Task: estimate the r²SCAN result for the Mg_Ni substitution at the CSL Σ5 (310)[001] symmetric tilt boundary in CaF2-structured NiSi2 (solute swapped for a Ni atom 0.2 Å from the plane of the boundary, one per 0.92 nm² of boundary area) (remark: not checked against measurements).
Answer: E_seg vs. substitutional solute in bulk NiSi2 (E_seg < 0: segregation favored) -3.05 eV

Q: What does r²SCAN give for substitutional As at a Si site of the coincidence interface joining Si-terminated NiSi2(111) to O-terminated alpha-quartz SiO2(0001) (solute occupying an Si site 0.7 Å from the interface plane, one per 0.88 nm², surface cells matched 7:4, rotated by 19.1°, SiO2 strained 2.4% and 2.4%) (remark: not checked against measurements; an idealized interface, with no sites tried inside the SiO2; the partner has distorted)?
A: The E_seg vs. substitutional solute in bulk NiSi2 (E_seg < 0: segregation favored) is -1.07 eV.